Simulation summary

Compound  Symmetry  System  Theory  Remark  Result
IrPd<sub>3</sub>GeSi<sub>3</sub>  No. 6  -  r2SCAN meta-GGA  -  calculated E<sub>gap</sub> 0.00 eV
trigonal elemental selenium  No. 152  +2% strain applied along the [11-20] axis  DFT-LDA  doubtful: it relaxed to a cell whose proportions differ from the given one's by over 8%  m<sub>e</sub>* 0.06 m_0
ZrSiC<sub>2</sub>  No. 8  -  SevenNet-0 (machine-learned potential)  -  polycrystalline shear modulus in the Voigt-Reuss-Hill approximation 51.84 GPa; VRH-averaged elastic modulus E 141.3 GPa; Poisson's ratio (Voigt–Reuss–Hill average) 0.363; longitudinal acoustic velocity (polycrystalline average) 7.340 km/s; isotropic aggregate V<sub>S</sub> 3.403 km/s; Debye temperature from elastic wave velocities 481.7 K
Mn2Co2N  Cmmm  +1.5% shear strain between [010] and [100]  DFT (PBE)  -  total magnetic moment per atom 1.36 μB/atom